Task: estimate the r²SCAN result for YRh4Ga6 (P-6m2).
Answer: free-carrier plasma frequency 4.31 eV, root-mean-square Fermi velocity 5.73 ×10⁵ m/s, ρλ 16.2 ×10⁻¹⁶ Ω m², min. plasma freq. 2.98 eV, maximum Drude plasma frequency 6.17 eV and resistivity–mean free path product along the best axis 8.47 ×10⁻¹⁶ Ω m²

Task: estimate the r²SCAN result for Cs2Rb3IrO6 (C2/m).
Answer: free-carrier plasma frequency 0.76 eV, root-mean-square Fermi velocity 0.89 ×10⁵ m/s, ρλ 83.5 ×10⁻¹⁶ Ω m², min. plasma freq. 0.51 eV, maximum Drude plasma frequency 1.03 eV and resistivity–mean free path product along the best axis 51.1 ×10⁻¹⁶ Ω m²

Q: What does r²SCAN give for La3Zn2Ga3 (Cmcm)?
A: The free-carrier plasma frequency is 1.51 eV, the root-mean-square Fermi velocity is 2.97 ×10⁵ m/s, the ρλ is 69.7 ×10⁻¹⁶ Ω m², the min. plasma freq. is 1.32 eV, the maximum Drude plasma frequency is 1.62 eV and the resistivity–mean free path product along the best axis is 58.2 ×10⁻¹⁶ Ω m².

Q: What does r²SCAN give for In2Ta3S6 (R32)?
A: The free-carrier plasma frequency is 2.15 eV, the root-mean-square Fermi velocity is 4.05 ×10⁵ m/s, the ρλ is 43.9 ×10⁻¹⁶ Ω m², the min. plasma freq. is 0.54 eV, the maximum Drude plasma frequency is 2.60 eV and the resistivity–mean free path product along the best axis is 29.9 ×10⁻¹⁶ Ω m².